DFT results

r²SCAN on r²SCAN+rVV10 geometries predicts that a surface C atom (bonded to 3 H, and to C of the adsorbate; 1.2 Å below the adsorbate-free surface's top heavy atom) beside reacted CF3COOH (turned into C3H4F3O2 (with CH3 from the slab, on Si)) on α-cristobalite SiO2(101) with 2.4 OSiMe3 and 2.4 OH per nm² (coverage 0.61 per nm²) (remark: one of several forms of this termination; other products may be lower) has a Bader charge on C in the ground state of 0.00 e and a final-state partial charge on C from Bader analysis, including the charge of the core hole of -1.09 e.